DFT results

Task: estimate the MS-B86bl result for ordered In0.25Al0.75Sb0.75As0.25 (space group P3m1).
Answer: mean atomic volume 29.6 Å³ per atom

Q: What does DFT-PBEsol give for Ca2NbN3 (space group C2/c) ((010) biaxial strain, ε = -3%)?
A: The mean atomic volume is 14.8 Å³ per atom.